Crystal, Symmetry, Case, Theory, Remark, Distance from Fe to Si (the 3 nearest Si) [Å], Stretching force constant between Fe and Si (the 3 nearest Si) [eV/Å²], Distance from Fe to Si (the 4th nearest Si) [Å], Stretching force constant between Fe and Si (the 4th nearest Si) [eV/Å²], Distance from Fe to Ge (the 3 nearest Ge) [Å], Stretching force constant between Fe and Ge (the 3 nearest Ge) [eV/Å²]
zinc-blende GeSi, F-43m, "interstitial Fe, ordered model, charge +1, 3 unpaired electrons", r²SCAN, "rough, as its electronic state depends on the k-points", 2.44, 3.0, 2.47, 3.3, 2.76, 1.1